DFT results

According to r2SCAN, the point defect V_Ti^{×} (site 3 of 3) in Ti3MoSi4 [Pmmm] (-1.5% biaxial strain in the (010) plane of the ordered structure, 32-atom supercell) has a density of states within about 0.4 eV of the Fermi level of 0.534 states/eV per atom.

According to rev-vdW-DF2, the point defect V_N^{×} in theta-tantalum nitride (periodic cell with 36 atoms) (remark: doubtful) has a density of states within about 0.4 eV of the Fermi level of 0.165 states/eV per atom.

At the LDA level, the point defect Nb_Hf in HfNi2Si2 [I4/mmm] (sublattice concentration 1/5) shows a density of states within about 0.4 eV of the Fermi level of 0.534 states/eV per atom.

According to r2SCAN+rVV10, ZrPtSe3Te [P3m1] has a density of states within about 0.4 eV of the Fermi level of 0.191 states/eV per atom.

At the PBEsol level, PtNiTe2 [P-3m1] shows a density of states within about 0.4 eV of the Fermi level of 0.657 states/eV per atom.

At the r2SCAN level, the point defect Bi_W in Ta2WMo [C2/m] (20% Bi doping) shows a density of states within about 0.4 eV of the Fermi level of 0.675 states/eV per atom.

According to PBE, BaPbBiSbS6 [Cm] has a density of states within about 0.4 eV of the Fermi level of 0.260 states/eV per atom.

At the PBEsol level, the point defect O_C (site 3 of 3) in monoclinic Nb6C5 (6.67% O doping) shows a density of states within about 0.4 eV of the Fermi level of 0.384 states/eV per atom.